Relaxed structures from a DFT study of interstitial B in a stack of amorphous Al2O3 between TiN(001) electrodes with 5.2 more O per nm²

They can include metastable forms and reference structures, such as a clean host or a free molecule. Learned potentials proposed many of the starting structures, and made any amorphous part.

A periodic cell (Al68BN65O114Ti65), relaxed in r2SCAN:
313
Lattice="10.79 0 0 0 10.79 0 0.1492 -0.0123 27.499" pbc="T T T"
Ti 8.837 4.165 0.039
N 0.974 0.543 0.147
N 9.316 2.176 0.14
N 6.801 3.823 0.144
N 0.172 4.607 0.11
Ti 2.311 5.026 0.085
N 4.329 5.466 0.092
N 8.491 6.354 0.121
Ti 10.625 6.859 0.084
Ti 8.065 8.479 0.075
N 7.629 10.465 0.148
N 5.154 1.322 0.153
N 2.671 2.98 0.15
N 1.835 7.16 0.248
N 5.944 7.957 0.196
N 10.126 8.842 0.191
N 3.499 9.617 0.211
N 9.713 0.105 2.216
Ti 0.985 0.54 2.234
N 3.079 0.918 2.215
Ti 5.154 1.346 2.21
N 7.223 1.751 2.208
Ti 9.303 2.137 2.221
N 0.59 2.579 2.199
Ti 2.695 2.976 2.229
N 4.737 3.402 2.236
Ti 6.776 3.797 2.217
N 8.88 4.236 2.15
Ti 0.187 4.612 2.2
N 2.253 5.059 2.194
Ti 4.332 5.464 2.237
N 6.395 5.896 2.169
Ti 8.458 6.323 2.2
N 10.55 6.733 2.208
N 3.907 7.554 2.232
Ti 5.936 7.979 2.224
N 8.049 8.403 2.183
N 1.421 9.24 2.24
Ti 3.495 9.644 2.239
N 5.563 10.055 2.215
Ti 7.635 10.489 2.236
Ti 1.873 7.16 2.263
Ti 10.135 8.866 2.268
N 1.003 0.513 4.322
N 5.157 1.334 4.33
N 9.303 2.166 4.33
N 2.664 2.994 4.334
N 6.812 3.823 4.337
Ti 8.883 4.243 4.321
N 0.172 4.654 4.325
Ti 2.25 5.063 4.312
Ti 6.401 5.883 4.328
N 8.468 6.316 4.319
N 1.836 7.143 4.343
N 5.981 7.972 4.333
Ti 8.045 8.385 4.303
N 10.13 8.812 4.329
N 3.498 9.635 4.331
N 7.641 10.468 4.337
Ti 9.715 0.102 4.352
Ti 3.087 0.923 4.357
Ti 7.224 1.757 4.354
Ti 0.587 2.588 4.376
Ti 4.747 3.401 4.373
N 4.325 5.477 4.351
Ti 10.54 6.725 4.35
Ti 3.915 7.556 4.378
Ti 1.425 9.228 4.369
Ti 5.564 10.057 4.358
Ti 1.009 0.519 6.421
Ti 5.162 1.325 6.436
Ti 9.308 2.142 6.445
Ti 2.662 3.007 6.437
Ti 0.168 4.66 6.438
Ti 8.473 6.343 6.426
Ti 1.824 7.119 6.439
Ti 6.011 7.977 6.424
Ti 10.099 8.827 6.412
Ti 3.518 9.632 6.413
Ti 7.649 10.448 6.435
N 9.723 0.095 6.501
N 3.083 0.919 6.49
N 7.238 1.742 6.493
N 0.587 2.587 6.497
N 4.74 3.403 6.506
Ti 6.82 3.823 6.465
N 8.892 4.246 6.497
N 2.241 5.067 6.494
Ti 4.321 5.482 6.471
N 6.405 5.897 6.485
N 10.539 6.738 6.509
N 3.919 7.556 6.494
N 8.054 8.391 6.484
N 1.429 9.222 6.484
N 5.577 10.046 6.488
N 10.126 8.837 8.402
N 1.03 0.501 8.494
N 5.141 1.326 8.496
N 9.324 2.127 8.52
N 2.66 2.985 8.524
N 6.83 3.808 8.524
N 4.329 5.486 8.537
N 1.817 7.151 8.493
N 6.012 7.972 8.512
Ti 1.494 9.222 8.539
N 3.493 9.621 8.522
Ti 0.597 2.548 8.642
N 0.155 4.695 8.585
N 8.47 6.356 8.553
Ti 10.489 6.838 8.635
Ti 3.93 7.582 8.619
N 7.669 10.447 8.562
Ti 9.802 0.014 8.722
Ti 3.068 0.895 8.681
Ti 7.283 1.69 8.674
Ti 4.68 3.328 8.655
Ti 8.92 4.263 8.654
Ti 6.471 5.929 8.684
Ti 5.542 10.053 8.715
Ti 2.164 5.1 8.751
Ti 7.968 8.409 8.866
O 7.174 1.935 10.479
O 4.848 3.595 10.539
O 2.503 5.194 10.523
O 6.293 5.591 10.508
O 3.937 7.325 10.522
O 5.467 10.013 10.543
O 3.089 0.916 10.604
O 0.544 2.561 10.597
O 8.656 4.149 10.578
O 10.227 7.659 10.642
O 1.445 8.976 10.607
O 10.232 10.305 10.565
Al 4.417 5.535 10.743
Al 6.772 3.782 10.817
O 7.678 8.45 10.83
B 0.086 8.999 10.994
Al 10.021 3.448 11.468
Al 2.676 8.077 11.536
Al 1.963 1.91 11.617
Al 4.344 0.169 11.734
Al 8.994 7.988 11.883
Al 6.727 9.641 11.899
Al 7.268 1.466 12.221
O 2.647 3.386 12.247
O 8.233 10.647 12.243
Al 1.912 5.01 12.273
O 3.568 9.389 12.339
Al 10.014 0.224 12.372
O 9.164 2.149 12.397
O 0.145 4.586 12.433
O 6.406 3.106 12.516
O 4.454 5.262 12.5
O 1.959 6.815 12.535
O 10.45 9.086 12.466
O 5.946 0.318 12.589
O 0.996 0.88 12.669
Al 4.485 3.341 12.652
O 3.99 1.51 12.918
O 6.02 8.57 13.236
O 8.606 7.849 13.576
Al 4.363 8.774 13.795
O 10.004 0.501 14.227
Al 9.269 2.464 14.174
Al 10.416 8.33 14.183
O 8.929 4.246 14.262
Al 10.771 4.643 14.327
O 1.902 4.956 14.289
Al 4.817 5.646 14.262
O 10.679 6.547 14.426
Al 1.948 6.859 14.424
O 3.815 7.189 14.38
O 1.441 8.638 14.394
Al 0.959 1.251 14.474
O 4.409 3.874 14.475
O 6.548 6.131 14.49
Al 4.026 1.068 14.646
O 0.147 2.824 14.566
Al 7.067 7.983 14.56
O 2.558 2.004 14.888
O 3.812 10.079 14.899
O 7.99 1.597 15.007
Al 2.801 3.697 15.225
Al 7.805 5.141 15.255
O 7.39 9.716 15.327
Al 8.845 10.694 15.43
Al 2.251 9.543 15.644
O 9.864 9.078 15.696
O 1.308 0.184 15.887
O 5.189 1.489 15.909
Al 6.737 2.272 15.968
O 6.955 3.972 16.248
O 1.506 6.846 16.192
O 6.068 7.966 16.197
O 10.692 4.702 16.325
O 8.673 6.329 16.294
Al 10.526 6.443 16.268
O 4.357 5.547 16.491
O 2.342 3.708 16.98
Al 6.886 9.359 16.99
Al 5.445 6.673 17.174
O 2.789 8.812 17.185
O 8.89 0.105 17.261
O 10.798 1.967 17.547
Al 0.608 3.636 17.494
Al 9.794 9.235 17.493
Al 1.311 0.696 17.641
O 6.945 1.9 17.722
O 3.262 0.878 17.805
Al 5.072 1.432 17.812
Al 1.703 7.434 17.809
O 10.506 7.457 17.837
Al 3.596 4.69 17.862
O 8.133 8.502 17.946
Al 8.274 6.727 17.989
O 0.562 9.879 18.022
O 5.642 10.2 17.986
Al 6.849 3.843 18.133
O 6.734 5.85 18.113
O 4.851 3.34 18.156
Al 4.123 9.239 18.212
Al 8.999 1.679 18.27
O 8.71 3.532 18.352
O 2.348 5.896 18.475
O 4.714 7.586 18.504
O 0.37 3.965 19.302
O 1.454 0.722 19.544
O 9.178 6.152 19.46
Al 3.187 1.024 19.607
O 1.422 7.854 19.621
O 5.013 1.267 19.733
Al 9.442 4.395 19.682
O 4.307 5.275 19.784
Al 0.931 9.791 19.782
O 3.711 9.903 19.809
O 6.605 3.791 19.891
Al 10.433 7.419 19.9
O 9.192 1.232 20.029
Al 4.839 3.373 20.136
Al 5.258 6.893 20.114
O 9.976 9.206 20.053
O 3.05 2.776 20.169
Al 2.742 6.286 20.164
Al 5.63 10.313 20.249
O 6.192 8.525 20.381
Al 1.515 3.482 20.618
Al 8.82 10.338 21.003
O 3.733 7.468 21.087
O 7.089 0.16 21.181
O 1.842 5.149 21.194
O 8.895 3.881 21.298
O 6.539 6.201 21.261
O 1.648 9.778 21.42
Al 6.904 4.383 21.525
Al 9.629 2.121 21.644
O 10.634 6.86 21.641
Al 3.372 9.174 21.618
O 0.548 2.675 21.845
Al 6.967 7.852 21.812
O 5.334 3.466 21.919
O 4.877 10.108 21.929
O 8.488 8.695 22.023
O 9.889 0.325 22.236
Al 0.931 5.766 22.539
Al 6.025 0.401 22.691
Al 0.656 10.45 22.738
Al 9.742 7.798 22.875
O 7.288 4.636 23.274
O 4.715 1.377 23.438
O 9.03 2.448 23.396
O 2.752 3.516 23.441
O 1.623 0.925 23.52
Al 4.494 3.329 23.536
O 6.417 7.741 23.511
O 0.223 8.874 23.498
O 3.024 9.44 23.473
Al 1.234 2.718 23.614
O 0.137 4.569 23.609
O 2.002 6.724 23.57
Al 9.007 4.319 23.663
O 9.015 6.451 23.732
O 4.682 5.293 23.799
O 7.333 10.632 23.8
Al 3.293 0.383 23.991
Al 6.285 5.951 23.977
Al 1.822 8.372 24.226
Al 8.525 1.079 24.445
Al 3.243 5.869 24.57
Al 6.956 9.049 24.64
O 0.691 2.873 25.436
O 4.871 3.315 25.399
O 9.717 0.255 25.459
O 9.204 4.527 25.527
Al 0.34 4.758 25.508
Al 8.751 6.476 25.523
O 3.773 7.303 25.516
O 7.45 1.823 25.614
O 6.911 6.016 25.622
O 8.236 8.294 25.619
O 5.675 9.717 25.615
O 3.249 0.76 25.675
O 2.142 5.089 25.697
O 10.637 6.557 25.757
O 1.577 9.099 25.755
Ti 4.894 3.363 27.107
Ti 9.86 0.102 27.215
Ti 7.341 1.725 27.341
Ti 0.752 2.509 27.268
Ti 3.998 7.542 27.263
Ti 3.245 0.909 27.386
Ti 5.661 10 27.352
Ti 6.481 5.897 27.478
Ti 1.566 9.26 27.467

A periodic cell (Al68BN65O114Ti65), relaxed in r2SCAN:
313
Lattice="10.79 0 0 0 10.79 0 0.1492 -0.0123 27.499" pbc="T T T"
Ti 8.824 4.151 0.028
N 9.31 2.16 0.147
N 6.796 3.809 0.146
N 0.165 4.594 0.11
Ti 2.308 5.014 0.083
N 4.321 5.451 0.097
N 8.483 6.338 0.12
Ti 10.616 6.834 0.099
Ti 8.058 8.467 0.079
N 0.965 0.526 0.154
N 5.146 1.308 0.157
N 2.664 2.966 0.152
N 5.941 7.946 0.201
N 10.117 8.831 0.204
N 3.491 9.602 0.216
N 7.626 10.451 0.156
N 1.832 7.146 0.25
N 8.872 4.218 2.146
N 9.705 0.088 2.24
Ti 0.976 0.523 2.237
N 3.069 0.901 2.219
Ti 5.146 1.33 2.217
N 7.216 1.733 2.211
Ti 9.295 2.12 2.222
N 0.582 2.56 2.2
Ti 2.687 2.958 2.231
N 4.728 3.386 2.238
Ti 6.767 3.782 2.22
Ti 0.177 4.595 2.203
N 2.246 5.043 2.193
Ti 4.328 5.446 2.24
N 6.385 5.88 2.169
Ti 8.449 6.306 2.202
N 10.543 6.72 2.199
N 3.9 7.537 2.237
Ti 5.926 7.962 2.229
N 8.042 8.387 2.193
N 1.412 9.223 2.247
Ti 3.486 9.628 2.244
N 5.556 10.038 2.22
Ti 7.629 10.473 2.244
Ti 1.863 7.146 2.265
Ti 10.13 8.844 2.275
N 0.996 0.493 4.326
N 5.147 1.315 4.333
N 9.294 2.148 4.329
N 2.655 2.975 4.335
N 6.801 3.803 4.336
Ti 8.876 4.222 4.329
N 0.163 4.635 4.324
Ti 2.239 5.046 4.319
Ti 6.39 5.868 4.319
N 8.462 6.295 4.322
Ti 10.528 6.7 4.306
N 1.822 7.122 4.349
N 5.973 7.955 4.335
Ti 8.038 8.367 4.324
N 3.488 9.615 4.336
N 7.632 10.45 4.342
Ti 9.707 0.084 4.392
Ti 3.078 0.904 4.362
Ti 7.214 1.736 4.356
Ti 0.582 2.57 4.37
Ti 4.734 3.388 4.376
N 4.315 5.46 4.353
Ti 3.906 7.536 4.382
N 10.12 8.789 4.35
Ti 1.413 9.205 4.388
Ti 5.557 10.034 4.364
Ti 1.009 0.496 6.431
Ti 5.147 1.308 6.436
Ti 9.299 2.136 6.442
Ti 2.651 2.985 6.439
Ti 0.156 4.66 6.428
Ti 8.483 6.314 6.428
Ti 1.788 7.095 6.443
Ti 6.003 7.953 6.426
Ti 10.095 8.752 6.449
Ti 3.508 9.609 6.422
Ti 7.636 10.436 6.439
N 9.718 0.062 6.531
N 3.073 0.897 6.494
N 7.228 1.724 6.496
N 0.578 2.571 6.498
N 4.727 3.386 6.51
Ti 6.803 3.805 6.461
N 8.88 4.221 6.486
N 2.231 5.048 6.495
Ti 4.308 5.463 6.473
N 6.395 5.878 6.482
N 10.527 6.705 6.461
N 3.903 7.535 6.498
N 8.048 8.371 6.506
N 1.409 9.191 6.489
N 5.566 10.025 6.49
N 1.028 0.484 8.488
N 5.131 1.308 8.501
N 9.316 2.118 8.526
N 2.652 2.963 8.525
N 6.814 3.793 8.523
N 4.322 5.47 8.54
N 8.448 6.315 8.506
N 1.778 7.127 8.505
N 5.995 7.951 8.515
N 10.109 8.776 8.53
Ti 1.438 9.16 8.509
N 3.476 9.598 8.528
Ti 9.789 0.064 8.611
Ti 8.903 4.208 8.628
N 0.143 4.667 8.576
Ti 3.934 7.576 8.613
N 7.659 10.443 8.559
Ti 3.051 0.86 8.677
Ti 7.254 1.666 8.675
Ti 0.601 2.544 8.654
Ti 4.669 3.311 8.652
Ti 2.152 5.09 8.739
Ti 6.463 5.927 8.686
Ti 5.537 10.027 8.715
Ti 7.997 8.424 8.787
Ti 10.435 6.743 8.944
O 7.157 1.931 10.483
O 4.845 3.589 10.541
O 2.495 5.182 10.518
O 6.291 5.592 10.503
O 3.919 7.318 10.515
O 5.51 9.987 10.546
O 3.084 0.899 10.612
O 0.559 2.597 10.604
O 8.645 4.133 10.564
O 1.424 9.006 10.628
Al 4.404 5.523 10.72
O 10.111 6.862 10.694
O 10.402 10.613 10.685
Al 6.772 3.78 10.799
O 7.846 8.492 10.789
B 0.309 9.543 11.176
Al 10.037 3.514 11.457
Al 2.681 8.067 11.538
Al 1.983 1.93 11.619
Al 4.365 0.155 11.724
Al 9.121 7.816 11.791
Al 6.814 9.633 11.877
Al 7.22 1.481 12.228
O 8.246 10.729 12.237
O 2.663 3.399 12.261
Al 1.925 5.018 12.274
O 10.491 9.011 12.336
O 3.573 9.384 12.326
Al 9.951 0.471 12.392
O 9.193 2.222 12.422
O 6.408 3.119 12.518
O 0.172 4.583 12.472
O 4.455 5.276 12.481
O 1.967 6.817 12.535
O 5.952 0.285 12.596
Al 4.493 3.353 12.645
O 1.011 0.931 12.702
O 4.012 1.516 12.906
O 6.058 8.559 13.196
O 8.659 7.878 13.504
Al 4.405 8.789 13.775
Al 10.42 8.356 14.146
O 10.017 0.522 14.229
Al 9.265 2.534 14.205
Al 4.837 5.671 14.223
O 8.946 4.296 14.276
O 1.927 4.979 14.31
Al 10.801 4.669 14.351
O 10.698 6.573 14.418
Al 1.957 6.884 14.415
O 3.832 7.21 14.364
O 1.441 8.674 14.351
Al 0.977 1.29 14.5
O 4.439 3.901 14.467
O 6.572 6.147 14.457
Al 7.114 7.989 14.517
Al 4.037 1.081 14.635
O 0.145 2.848 14.621
O 2.583 2.037 14.894
O 3.827 10.088 14.879
O 7.99 1.625 14.993
Al 2.843 3.73 15.245
Al 7.81 5.17 15.261
O 7.406 9.724 15.297
Al 8.851 10.714 15.416
Al 2.261 9.553 15.623
O 9.875 9.089 15.675
O 1.329 0.2 15.887
O 5.197 1.504 15.9
Al 6.739 2.296 15.965
O 6.964 3.995 16.247
O 1.511 6.909 16.181
O 6.084 7.969 16.163
O 10.71 4.751 16.341
O 8.677 6.368 16.282
Al 10.532 6.491 16.259
O 4.358 5.559 16.496
O 2.357 3.728 16.993
Al 6.883 9.366 16.958
O 8.906 0.13 17.239
Al 5.451 6.692 17.159
O 2.795 8.845 17.18
O 10.814 1.989 17.549
Al 0.621 3.662 17.497
Al 9.797 9.257 17.475
Al 1.323 0.711 17.641
O 6.956 1.917 17.715
O 3.274 0.89 17.805
Al 5.085 1.438 17.806
Al 1.708 7.468 17.808
O 10.504 7.484 17.834
Al 3.608 4.714 17.879
O 8.133 8.53 17.93
O 5.645 10.222 17.947
Al 8.282 6.754 17.984
O 0.559 9.9 18.02
Al 6.855 3.859 18.133
O 6.743 5.871 18.105
O 4.863 3.35 18.155
Al 4.132 9.267 18.202
Al 9.011 1.696 18.266
O 8.718 3.549 18.351
O 2.348 5.927 18.469
O 4.73 7.613 18.489
O 0.377 3.983 19.306
O 1.465 0.734 19.543
O 9.181 6.171 19.456
Al 3.197 1.036 19.606
O 1.421 7.878 19.62
O 5.026 1.277 19.732
Al 9.448 4.413 19.684
O 4.307 5.289 19.765
Al 0.928 9.808 19.782
O 3.728 9.918 19.808
O 6.611 3.806 19.89
Al 10.434 7.436 19.901
O 9.193 1.242 20.025
Al 4.848 3.375 20.131
Al 5.263 6.911 20.099
O 9.977 9.22 20.059
O 3.058 2.786 20.167
Al 2.741 6.301 20.16
Al 5.633 10.326 20.265
O 6.198 8.541 20.38
Al 1.521 3.49 20.62
Al 8.821 10.345 21.007
O 3.737 7.481 21.076
O 7.091 0.173 21.193
O 1.85 5.159 21.193
O 8.9 3.895 21.3
O 6.536 6.213 21.251
O 1.654 9.792 21.418
Al 6.901 4.397 21.524
Al 9.63 2.129 21.643
O 10.637 6.865 21.639
Al 3.373 9.183 21.62
O 0.55 2.681 21.843
Al 6.965 7.859 21.813
O 5.332 3.475 21.915
O 4.879 10.113 21.94
O 8.488 8.7 22.025
O 9.893 0.333 22.235
Al 0.931 5.768 22.539
Al 6.028 0.406 22.705
Al 0.658 10.456 22.738
Al 9.742 7.8 22.875
O 7.285 4.645 23.271
O 4.714 1.384 23.442
O 9.024 2.451 23.393
O 2.751 3.522 23.439
O 1.625 0.93 23.52
Al 4.493 3.335 23.535
O 6.416 7.742 23.512
O 0.225 8.877 23.494
O 3.022 9.442 23.474
Al 1.234 2.723 23.616
O 0.137 4.569 23.608
O 2.002 6.725 23.572
Al 9.005 4.324 23.655
O 9.016 6.45 23.73
O 4.679 5.294 23.799
O 7.334 10.631 23.808
Al 3.292 0.386 23.994
Al 6.28 5.954 23.984
Al 1.82 8.372 24.227
Al 8.526 1.082 24.449
Al 3.239 5.865 24.573
Al 6.955 9.048 24.647
O 0.687 2.869 25.436
O 4.866 3.313 25.399
O 9.717 0.25 25.458
O 9.197 4.518 25.523
Al 0.335 4.754 25.51
Al 8.751 6.47 25.524
O 3.773 7.296 25.52
O 7.449 1.816 25.622
O 6.909 6.013 25.624
O 8.234 8.289 25.624
O 5.672 9.712 25.621
O 3.243 0.75 25.68
O 2.138 5.082 25.698
O 10.63 6.548 25.759
O 1.568 9.089 25.758
Ti 4.889 3.352 27.11
Ti 9.855 0.089 27.214
Ti 7.333 1.709 27.349
Ti 0.746 2.5 27.271
Ti 3.992 7.528 27.27
Ti 3.237 0.894 27.392
Ti 5.654 9.985 27.36
Ti 6.48 5.886 27.484
Ti 1.559 9.242 27.471

A periodic cell (Al68BN65O114Ti65), relaxed in r2SCAN:
313
Lattice="10.79 0 0 0 10.79 0 0.1492 -0.0123 27.499" pbc="T T T"
Ti 8.823 4.143 0.016
N 9.311 2.153 0.147
N 6.797 3.801 0.142
N 0.165 4.584 0.109
Ti 2.308 5.004 0.076
N 4.321 5.441 0.098
N 8.48 6.328 0.115
Ti 10.619 6.823 0.094
Ti 8.057 8.457 0.074
N 0.966 0.518 0.16
N 5.146 1.299 0.156
N 2.662 2.957 0.154
N 1.832 7.134 0.247
N 5.941 7.936 0.194
N 10.118 8.822 0.2
N 3.491 9.595 0.213
N 7.626 10.444 0.151
N 8.872 4.207 2.14
N 9.705 0.078 2.241
Ti 0.979 0.514 2.249
N 3.068 0.892 2.222
Ti 5.14 1.323 2.215
N 7.216 1.725 2.21
Ti 9.301 2.11 2.221
N 0.582 2.549 2.206
Ti 2.68 2.941 2.231
N 4.726 3.377 2.236
Ti 6.772 3.777 2.215
Ti 0.172 4.577 2.204
N 2.244 5.029 2.191
Ti 4.333 5.432 2.237
N 6.384 5.871 2.16
Ti 8.443 6.298 2.195
N 10.541 6.71 2.194
N 3.9 7.528 2.228
Ti 5.924 7.951 2.221
N 8.043 8.379 2.182
N 1.411 9.212 2.243
Ti 3.485 9.624 2.239
N 5.555 10.03 2.216
Ti 7.631 10.463 2.238
Ti 1.864 7.141 2.262
Ti 10.129 8.839 2.267
N 5.147 1.307 4.328
N 9.293 2.14 4.332
N 2.653 2.964 4.342
N 6.798 3.796 4.33
Ti 8.876 4.209 4.322
N 0.163 4.623 4.321
Ti 2.237 5.04 4.324
N 4.314 5.451 4.345
Ti 6.388 5.859 4.315
N 8.461 6.283 4.316
Ti 10.529 6.685 4.3
N 1.823 7.106 4.332
N 5.975 7.946 4.328
Ti 8.043 8.358 4.302
N 10.117 8.778 4.344
N 3.49 9.606 4.33
N 7.629 10.441 4.332
Ti 9.699 0.077 4.399
N 0.993 0.479 4.361
Ti 3.078 0.89 4.374
Ti 7.208 1.729 4.354
Ti 0.584 2.557 4.38
Ti 4.73 3.376 4.371
Ti 3.903 7.529 4.367
Ti 1.408 9.187 4.383
Ti 5.567 10.029 4.358
Ti 1.01 0.478 6.444
Ti 5.132 1.312 6.423
Ti 9.301 2.138 6.447
Ti 6.806 3.81 6.449
Ti 0.149 4.631 6.423
Ti 8.479 6.306 6.421
N 10.528 6.686 6.438
Ti 1.792 7.069 6.399
Ti 6.013 7.932 6.412
Ti 3.531 9.596 6.416
Ti 7.63 10.423 6.416
N 9.71 0.053 6.535
N 3.066 0.879 6.518
N 7.219 1.721 6.485
N 0.579 2.544 6.531
Ti 2.639 2.97 6.451
N 4.723 3.383 6.508
N 8.878 4.215 6.485
N 2.232 5.029 6.491
Ti 4.317 5.455 6.457
N 6.396 5.871 6.476
N 3.912 7.519 6.483
N 8.044 8.36 6.476
Ti 10.076 8.729 6.451
N 1.411 9.166 6.454
N 5.571 10.017 6.479
Ti 1.482 9.009 8.424
N 5.133 1.305 8.51
N 9.304 2.127 8.516
N 2.65 2.952 8.528
N 6.806 3.802 8.514
N 4.324 5.477 8.538
N 8.446 6.317 8.516
N 1.778 7.097 8.51
N 6.005 7.94 8.517
N 10.087 8.747 8.502
N 3.51 9.576 8.482
Ti 9.605 0.081 8.578
N 0.139 4.648 8.592
Ti 3.965 7.565 8.635
N 7.646 10.437 8.562
N 1.043 0.352 8.729
Ti 3.152 0.864 8.679
Ti 7.19 1.702 8.683
Ti 0.601 2.615 8.736
Ti 4.663 3.35 8.676
Ti 8.9 4.19 8.652
Ti 2.168 5.082 8.743
Ti 6.461 5.92 8.691
Ti 5.573 10.01 8.72
Ti 8.014 8.389 8.882
Ti 10.427 6.729 8.987
B 0.76 10.489 10.075
O 1.492 9.364 10.448
O 7.15 1.953 10.479
O 4.838 3.62 10.543
O 2.5 5.203 10.52
O 6.275 5.617 10.505
O 3.833 7.387 10.514
O 5.532 9.989 10.55
O 10.35 0.074 10.574
O 3.12 0.941 10.606
O 0.611 2.633 10.636
O 8.646 4.138 10.559
O 10.149 6.932 10.711
Al 6.767 3.806 10.836
Al 4.385 5.588 10.766
O 7.883 8.508 10.796
Al 10.019 3.48 11.499
Al 2.534 8.236 11.498
Al 4.403 0.185 11.721
Al 2.076 1.95 11.725
Al 9.235 7.967 11.852
Al 6.828 9.66 11.913
Al 7.323 1.508 12.234
O 8.28 10.707 12.228
O 2.678 3.473 12.29
Al 1.889 5.081 12.272
O 3.547 9.445 12.311
Al 10.087 0.107 12.423
O 9.12 2.251 12.434
O 6.402 3.143 12.519
O 0.149 4.609 12.46
O 4.478 5.321 12.509
O 1.924 6.903 12.492
O 10.424 9.109 12.542
O 5.985 0.349 12.584
O 1.057 0.902 12.709
Al 4.511 3.405 12.666
O 3.979 1.541 12.878
O 6.023 8.594 13.198
O 8.593 7.813 13.523
Al 4.359 8.796 13.751
O 10.023 0.561 14.247
Al 9.292 2.497 14.192
Al 10.397 8.376 14.18
O 8.944 4.28 14.3
Al 10.773 4.687 14.342
O 1.914 5.022 14.28
Al 4.811 5.69 14.286
O 10.69 6.588 14.439
Al 1.935 6.917 14.42
O 3.806 7.228 14.368
O 1.449 8.681 14.413
Al 0.974 1.288 14.499
O 4.418 3.912 14.478
O 6.542 6.154 14.5
Al 7.088 7.995 14.511
Al 4.043 1.095 14.625
O 0.175 2.869 14.591
O 2.583 2.037 14.876
O 3.83 10.108 14.871
O 8 1.631 15.017
Al 2.797 3.735 15.204
Al 7.81 5.179 15.262
O 7.4 9.742 15.3
Al 8.85 10.729 15.428
Al 2.276 9.581 15.642
O 9.861 9.113 15.703
O 1.335 0.222 15.903
O 5.198 1.517 15.896
Al 6.743 2.307 15.968
O 1.516 6.879 16.2
O 6.079 7.993 16.18
O 6.958 4.008 16.258
O 10.702 4.745 16.342
O 8.679 6.361 16.306
Al 10.533 6.484 16.275
O 4.366 5.583 16.478
O 2.349 3.739 16.963
Al 6.894 9.383 16.964
Al 5.46 6.705 17.163
O 2.799 8.85 17.189
O 8.892 0.138 17.262
Al 0.618 3.665 17.492
Al 9.795 9.267 17.492
O 10.811 1.994 17.558
Al 1.321 0.721 17.651
O 6.944 1.93 17.722
O 3.273 0.906 17.81
Al 5.08 1.455 17.804
Al 3.604 4.716 17.844
Al 1.721 7.463 17.811
O 10.511 7.49 17.849
O 8.133 8.536 17.947
Al 8.277 6.76 17.994
O 0.559 9.911 18.03
O 5.654 10.225 17.974
Al 6.856 3.866 18.134
O 6.735 5.882 18.126
O 4.853 3.366 18.155
Al 4.14 9.262 18.208
Al 9.01 1.702 18.272
O 8.716 3.552 18.362
O 2.362 5.919 18.476
O 4.722 7.607 18.498
O 0.378 3.989 19.305
O 9.18 6.175 19.464
O 1.469 0.74 19.555
Al 3.202 1.042 19.61
O 1.435 7.877 19.622
O 5.027 1.287 19.734
Al 9.449 4.42 19.687
O 4.32 5.292 19.788
Al 0.94 9.809 19.785
O 3.728 9.921 19.809
O 6.613 3.808 19.892
Al 10.445 7.437 19.889
O 9.2 1.249 20.033
Al 4.843 3.392 20.128
Al 5.274 6.906 20.1
O 9.988 9.222 20.069
O 3.059 2.792 20.173
Al 2.758 6.296 20.165
Al 5.641 10.331 20.246
O 6.202 8.54 20.38
Al 1.522 3.493 20.612
Al 8.828 10.348 21.006
O 3.747 7.482 21.086
O 7.098 0.174 21.186
O 1.856 5.157 21.196
O 8.91 3.904 21.311
O 6.544 6.214 21.265
O 1.662 9.79 21.422
Al 6.901 4.397 21.525
Al 9.638 2.13 21.642
O 10.643 6.866 21.634
Al 3.384 9.184 21.613
O 0.558 2.683 21.843
Al 6.969 7.864 21.811
O 5.335 3.473 21.917
O 4.885 10.119 21.932
O 8.49 8.705 22.031
O 9.896 0.334 22.243
Al 0.933 5.769 22.533
Al 6.033 0.411 22.692
Al 0.664 10.456 22.735
Al 9.747 7.8 22.867
O 7.286 4.64 23.273
O 4.72 1.384 23.444
O 9.03 2.45 23.393
O 1.633 0.93 23.518
Al 4.5 3.332 23.534
O 2.757 3.532 23.457
O 6.418 7.744 23.512
O 0.229 8.877 23.493
O 3.033 9.439 23.476
Al 1.241 2.722 23.609
Al 9.011 4.324 23.635
O 0.142 4.569 23.607
O 2.003 6.72 23.574
O 9.021 6.449 23.724
O 4.686 5.289 23.8
O 7.335 10.634 23.804
Al 3.301 0.383 23.988
Al 6.284 5.956 23.97
Al 1.826 8.371 24.218
Al 8.533 1.078 24.44
Al 3.237 5.849 24.564
Al 6.96 9.05 24.639
O 0.688 2.862 25.434
O 4.87 3.307 25.404
O 9.72 0.245 25.458
O 9.199 4.512 25.518
Al 0.333 4.747 25.502
Al 8.753 6.467 25.514
O 3.776 7.278 25.521
O 7.457 1.809 25.62
O 6.91 6.008 25.617
O 8.235 8.285 25.62
O 5.676 9.709 25.618
O 3.243 0.745 25.677
O 2.136 5.075 25.7
O 10.63 6.541 25.758
O 1.573 9.077 25.756
Ti 4.89 3.342 27.111
Ti 9.856 0.08 27.211
Ti 7.334 1.699 27.345
Ti 0.746 2.493 27.264
Ti 3.99 7.518 27.267
Ti 3.236 0.884 27.387
Ti 5.655 9.98 27.355
Ti 6.48 5.88 27.467
Ti 1.558 9.235 27.468
